DFT results

vapor-phase conversion of MoF5 to Mo(CH3N(CH3)NH)F4 by protonolysis with (CH3)2NNH2 (byproduct HF)
functional: transition-state theory with Eckart tunneling on ωB97M-V//ωB97X-D3(BJ)
remark: this method missed its lab check on rates; overstated, as the saddle lies below the reactants
log10 k_HPL at 100 °C (k in cm³/molecule/s): -9.5
log10 k_HPL at 200 °C (k in cm³/molecule/s): -9.7
log10 k_HPL at 300 °C (k in cm³/molecule/s): -10.6
log10 k_HPL at 400 °C (k in cm³/molecule/s): -11.3

H-passivated Ge(110) (one H per top Ge atom) in which 6.6 H/nm² have been swapped for Cl, cell area 1.36 nm²
functional: rev-vdW-DF2//r2SCAN+rVV10
remark: r2SCAN+rVV10 missed its lab check on level shifts
modification-induced vacuum level shift, measured against the potential deep inside the slab: 1.49 eV

4H-silicon carbide (P63mc, No. 186), defect pair of a vanadium substitutional on Si and a native C interstitial, 4H polytype, charge +1, spin 1, on the quasi-cubic site of Si, about C3v symmetry, nucleus: Si with 4 C at 1.86 to 1.92 Å, 3.93 Å from the atom with the most spin, mean of 3 alike
functional: DD-PBE0 on HSE06 geometries
remark: the ground state is unsure
Voronoi spin population of the atom: 0.022 electrons

β-Si3N4(0001) with 6.0 NH2 and 6.0 NH per nm², reaction N-SiH(NH2)2* + NH3 → N-Si(NH2)3* + H2 (co-reactant's ligand exchange; following N-H* + SiH2Cl2 → N-SiH2Cl* + HCl and then N-SiH2Cl* + NH3 → N-SiH2(NH2)* + HCl and then N-SiH2(NH2)* + NH3 → N-SiH(NH2)2* + H2; the grafted Si is bonded to one NH of the surface), 1.50 nm² cell
functional: r2SCAN+rVV10
ΔE_ZPE for the forward barrier from the adsorbed state: -0.06 eV
zero-point vibrational energy (ZPVE) correction to the transition state energy with respect to the isolated reactants: 0.00 eV
vibrational zero-point contribution to the adsorption energy ΔE_ads in the pre-reaction complex: 0.06 eV
zero-point vibrational energy (ZPVE) correction to the energy of reaction, from separated reactants to separated products: -0.19 eV

SiO2(101) (α-cristobalite, 4.9 single silanols/nm²), reaction O-ZrCl(OH)2* + H2O → O-Zr(OH)3* + HCl (co-reactant's ligand exchange; following O-H* + ZrCl4 → O-ZrCl3* + HCl and then O-ZrCl3* + H2O → O-ZrCl2(OH)* + HCl and then O-ZrCl2(OH)* + H2O → O-ZrCl(OH)2* + HCl; the grafted Zr is bonded to one O and one OH of the surface), simulation cell of area 1.63 nm²
functional: transition-state theory on RPBE//r2SCAN+rVV10
remark: r2SCAN+rVV10 missed its lab check on barriers; the products lie above the transition state; the saddle may be that of another motion
log10 of the reaction rate per free site (s⁻¹) from the gas phase at 1 Torr and 100 °C: 0.0
log10 of the reaction rate per free site (s⁻¹) from the gas phase at 1 Torr and 200 °C: 0.6
log10 of the reaction rate per free site (s⁻¹) from the gas phase at 1 Torr and 300 °C: 1.0
log10 of the reaction rate per free site (s⁻¹) from the gas phase at 1 Torr and 400 °C: 1.3
log10 of the first-order rate constant in s⁻¹ for barrier crossing from the adsorbed state at 100 °C: 6.7
log10 of the first-order rate constant in s⁻¹ for barrier crossing from the adsorbed state at 200 °C: 7.9

am-In2O3, O atom (bonded to 4 In; 2.62 Å from the defect) at an O vacancy holding one H (charge +1; as H on metal; the missing O was bonded to 4 In; nearest metals In at 2.1 Å, In at 2.1 Å, In at 2.4 Å, In at 2.5 Å and In at 3.5 Å)
functional: LAK on r2SCAN geometries
remark: such values missed their lab check; a learned potential made the glass; the sign means little, as η is near 1
C_Q (e²qQ/h) of ¹⁷O: -1.67 MHz

gas-phase reaction Cu(Me-amd) → CuH + CH3NC(CH3)NCH2, Me-amd: N,N'-dimethylacetamidinate
functional: transition-state theory on ωB97M(2)//PBE0-D3(BJ) with Lindemann falloff
remark: the same calculation in ωB97M-V missed its lab check on main-group rates; the saddle lies below the separated products
log₁₀ kub (s⁻¹), upper bound at T = 300 °C and p(N2) = 100 Pa: 2.3

bare Ta(110), ordered monolayer of the phosphonic acid C11H25O3P (R-PO(OH)2 → RPO3H* + ½ H2, R = undecyl), 3.72 molecules per nm², 2 per cell
functional: rev-vdW-DF2
remark: this kind of calculation missed its lab check; such tilts were far too large
average chain tilt angle with respect to the surface normal: 49 deg

H2 adsorbed on the Si-terminated (112) surface of tetragonal WSi2 precovered with Si at 14.5 nm⁻², A = 1.24 nm²
functional: optB88-vdW//rev-vdW-DF2
remark: the same calculation in rev-vdW-DF2 missed its lab check on clean surfaces; the surface itself rearranges; the layer rearranges into a lower form than its reference; an adsorbed state may be short-lived; the search may have missed a lower arrangement of the layer
adsorption energy ΔE_ads (exothermic negative): -0.27 eV
weakening of adsorption relative to the clean surface (positive if weaker): -0.19 eV

interstitial H near the interface of nitrided SiO2 on Si(110), 0.5 Å into the amorphous SiO2 from interface 1, bonded to 1 N at charge +1, bonded to 1 Si at charge -1
functional: HISS
remark: one site in one model; the H stays a proton, with its electrons on the stack's own atoms; the same calculation in HSE06 missed its lab check
U_eff = E(q+1) + E(q−1) − 2E(q) at q = 0: -0.53 eV

tetragonal PbZr0.5Ti0.5O3(001) thin film (space group P4mm) with rhodium (001) top and bottom electrodes shorted together, 16 cation planes thick, ending in (Zr,Ti)O2 below and PbO above, ordered alloy, fcc Rh strained to fit the film, single domain, polarized away from the top interface
functional: HSE06 band edges on the r2SCAN+rVV10 line-up
remark: this method missed its lab check; the electrode is strained by up to 6.0%; an interface reacted
electron barrier height for polarization directed away from the interface: 1.45 eV
electron barrier Φe at the interface with positive bound polarization charge: 1.04 eV
Schottky barrier for holes ΦBp (P away from the contact): 2.08 eV
hole Schottky barrier height with polarization pointing toward the interface: 2.49 eV

TaN (P-6m2), cleavage through a sheet of V on Ta sites in the (10-10) plane, WC-type structure, 2.95 V per nm² or 1 per 4 primitive cells of the plane, neutral cell, cut between atomic planes 1.70 Å apart, with N outermost on one side and Ta on the other
functional: r2SCAN meta-GGA
remark: r2SCAN probably overstates the clean faces' magnetism
tensile stress across the cleavage plane when rigidly opened by 0.25 Å: 46.5 GPa
tensile stress across the cleavage plane when rigidly opened by 0.45 Å: 58.2 GPa
tensile stress across the cleavage plane when rigidly opened by 0.52 Å: 58.9 GPa
tensile stress across the cleavage plane when rigidly opened by 0.65 Å: 56.7 GPa
tensile stress across the cleavage plane when rigidly opened by 0.9 Å: 41.8 GPa
tensile stress across the cleavage plane when rigidly opened by 1.4 Å: 12.9 GPa

RuTi (Pm-3m, No. 221), vacancy-mediated Cr diffusion, substitutional on the Ru site, paired with a Ru vacancy, chemical potentials limited by the elemental phases or spontaneous vacancy formation, competing compounds neglected
functional: r2SCAN meta-GGA
remark: this method missed its lab check; an upper bound; diffusion in real samples may be far faster
activation energy of diffusion with equilibrium vacancies, Ru-rich: 7.16 eV
activation energy of diffusion with equilibrium vacancies, Ti-rich: 5.47 eV

interstitial N2 molecule in amorphous In-Ga-Zn oxide (In:Ga:Zn = 4:2:3), mean across sites adjacent to voids
functional: HSE06 (relaxed in HSE06) + transition-state theory with r2SCAN prefactors
remark: a learned potential made the glass; not checked against measurements; a lower hop is often missed; one hop doesn't show how mobile it is
log₁₀(k/s⁻¹) of the lowest-barrier N2 migration hop at 100 °C, q = 0: -13.4
log₁₀(k/s⁻¹) of the lowest-barrier N2 migration hop at 250 °C, q = 0: -6.0
log₁₀(k/s⁻¹) of the lowest-barrier N2 migration hop at 400 °C, q = 0: -1.8

Ba-doped tetragonal (P42/nmc) ZrO2 with Ba on 6.25% of cation sites and compensating vacancies on 3.12% of O sites, εxx = εyy = -2% referred to the polar phase's (001) plane, this phase's own lowest-energy orientation, one SQS realization, Zr30Ba2O62
functional: DFT (PBEsol)
remark: the same calculation in r2SCAN+rVV10 missed its lab check; the tetragonal cell is distorted, and is tetragonal only on average
energy difference from the polar Pca2_1 film, E − E_film(Pca2_1): -8.0 meV per formula unit

cubic yttrium oxide (Ia-3, No. 206), Fe substitutional on Y (Fe_Y), 6-fold O-coordinated Y site, mean distance 2.28 Å, total magnetic moment 3 μB for q = +2 and 4 μB for q = +1
functional: HSE06 hybrid DFT
remark: such values missed their lab check
relaxation energy in charge state +2, from the equilibrium geometry of charge state +1: 1.01 eV
Huang–Rhys factor S for relaxation in charge state +2 from the geometry of charge state +1: 24
ħω_eff, charge state q = +2, along the +2/+1 configuration coordinate: 37 meV
relaxation energy in charge state +1, from the equilibrium geometry of charge state +2: 1.30 eV
Huang–Rhys factor S for relaxation in charge state +1 from the geometry of charge state +2: 34
ħω_eff, charge state q = +1, along the +2/+1 configuration coordinate: 33 meV